| Compound | Space group | System | Method | Quadrupolar coupling constant CQ for nitrogen-14 [MHz] | Voronoi atomic spin population ρ [electrons] |
|---|---|---|---|---|---|
| h-BN | P63/mmc | Al on B's site next to Si on B's site, at the measured lattice, charge 0, spin 1/2, about C1 symmetry, nucleus: N with 3 B at 1.44 to 1.45 Å, 3.12 Å from the atom with the most spin | r²SCAN on HSE06 geometries | -0.07 | 0.058 |
| sinoite (disilicon dinitride oxide) | - | Cr dopant on a Si site (CrSi), charge -2, spin 2, about C1 symmetry, nucleus: N with 2 Si at 1.65 Å and 1 Cr at 2.02 Å, 2.02 Å from the atom with the most spin | r²SCAN on HSE06 geometries | -1.32 | 0.045 |
| aluminium nitride | - | pair made of an Y dopant on an Al site and a Be dopant on an Al site (YAl–BeAl), charge 0, spin 1/2, about C1 symmetry, nucleus: N with 4 Al at 1.85 to 1.90 Å, 2.83 Å from the atom with the most spin | r²SCAN on HSE06 geometries | -0.25 | 0.028 |
| beta-trisilicon tetranitride | - | pair made of a Ti dopant on a Si site and a C dopant on a Si site (TiSi–CSi), charge +1, spin 1/2, about C1 symmetry, nucleus: N with 2 Si at 1.72 Å and 1 Ti at 1.88 Å, 2.77 Å from the atom with the most spin | r²SCAN on HSE06 geometries | 0.78 | 0.085 |
| magnesia | - | pair made of a Na dopant on a Mg site and a N dopant on an O site (NaMg–NO), charge -1, spin 1/2, about C4v symmetry, nucleus: N with 5 Mg at 2.10 to 2.12 Å and 1 Na at 2.21 Å, part of the defect and with the most spin | r²SCAN on HSE06 geometries | 6.64 | 0.805 |
| gallium(III) nitride | - | pair made of a Li dopant on a Ga site and a Fe dopant on a Ga site (LiGa–FeGa), charge -2, spin 5/2, about Cs symmetry, nucleus: N with 3 Ga at 1.93 to 1.94 Å and 1 Fe at 2.02 Å, 2.02 Å from the atom with the most spin | r²SCAN on HSE06 geometries | -0.82 | 0.157 |